## La3CuGeS7 (P63), Bi substituting for S (site 2 of 3), 1 in 14
GGA-PBEsol results
calculated widest gap near the Fermi level: 0.765 eV
calculated gap between filled and empty levels: 0.000 eV
observed: undoped La3CuGeS7 (hexagonal, P63): band gap = 2.57 eV (approximate value)

## dialuminum trisulfide (Al2S3) (C2/m, no. 12), neutral Al-on-S antisite defect (Al(S)) (site 3 of 3), supercell size: 60 atoms
GGA-PBEsol results
remark: doubtful
calculated widest gap near the Fermi level: 0.444 eV
observed: undoped Al2S3 (P61): band gap = 4.1 eV

## lithium metaniobate (LiNbO3) (Pm, no. 6), P substitutional on O (P(O)) (2-fold site), substituted fraction x = 1/18
GGA-PBEsol results
remark: doubtful
calculated widest gap near the Fermi level: 0.536 eV
observed: undoped LiNbO3 (R3c): optical gap = 3.7 eV (298 K)

## SrTa4O11 (P6_322, no. 182), Mn substitutional on Ta (Mn(Ta)) (site 2 of 2), substituted fraction x = 1/8
HSE06 hybrid DFT results
calculated widest gap near the Fermi level: 1.693 eV
calculated gap between filled and empty levels: 1.119 eV
net spin moment of the cell: 2 μB
largest spin moment on one atom: 2.220 μB

## Sc3GaAl4N8 (Cm)
r2SCAN meta-GGA results
calculated widest gap near the Fermi level: 3.554 eV
calculated gap between filled and empty levels: 3.554 eV

## SrSn2Se3 (P-3m1, no. 164), Cl substitutional on Se (Cl(Se)) (next to 6 Sn), substituted fraction x = 1/12
HSE06 hybrid DFT results
remark: doubtful
calculated widest gap near the Fermi level: 0.742 eV

## SbTeCl (P3m1), neutral Cl vacancy, 27-atom cell
r2SCAN+D3(BJ) results
calculated widest gap near the Fermi level: 0.340 eV
calculated gap between filled and empty levels: 0.000 eV

## KSrBrI2 (Cmcm)
GW (G0W0@r2SCAN) results
calculated widest gap near the Fermi level: 5.962 eV
calculated gap between filled and empty levels: 5.962 eV

## double perovskite strontium aluminum tantalate, Hf substitutional on Sr (Hf(Sr)), substituted fraction x = 1/8
r2SCANh results
calculated widest gap near the Fermi level: 3.417 eV
calculated gap between filled and empty levels: 1.565 eV

## Be3ZnS3Se (R3m), Te substituting for Se, 1 in 4
AK13 results
calculated widest gap near the Fermi level: 2.425 eV
calculated gap between filled and empty levels: 2.425 eV

## Sr2CuP2O8 (C2/m, no. 12), As substitutional on P (As(P)), substituted fraction x = 1/4
HSE06 hybrid DFT results
remark: not the ground state; doubtful
calculated widest gap near the Fermi level: 3.677 eV

## beta-gallium sesquiselenide (Cc, no. 9), Sc substitutional on Ga (Sc(Ga)) (site 2 of 2), substituted fraction x = 1/20
DD-RSH-CAM results
calculated widest gap near the Fermi level: 2.516 eV
calculated gap between filled and empty levels: 2.516 eV
observed: undoped Ga2Se3 (β, Cc): band gap = 1.98 eV (300 K, indirect, optical absorption)